Calculated properties

Nb2CN (space group #166), (10-10) surface plane, t_film = 4.5 Å by DFT-PBE -> work function 3.88 eV
omega-phase hafnium, (0001) surface plane, t_film = 13.1 Å by DFT (LDA) -> work function 3.49 eV; vs lab value: Hf (hcp, P63/mmc): work function = 3.9 eV (photoemission)